First-principles data

* Mo3VSe8 (Pmm2): r2SCAN+rVV10 mean atomic volume 20.4 Å³ per atom
* NiCoFe10 (P-1, #2): HISS calculated band-gap energy 0.00 eV